Simulation summary

CH2CHC(O)CHC/Ru(0001) was studied in RPBE//rev-vdW-DF2 (remark: the same calculation in rev-vdW-DF2 missed its lab check), where its formation energy relative to CH4(g), H2O(g) and H2(g) equals 6.34 eV.
Within optB88-vdW//rev-vdW-DF2, the OSiO adsorbate on the Al/Ni-terminated NiAl(110) facet (remark: the same calculation in rev-vdW-DF2 missed its lab check) is found to have a formation energy relative to H2O(g), SiH4(g) and H2(g) of -2.61 eV.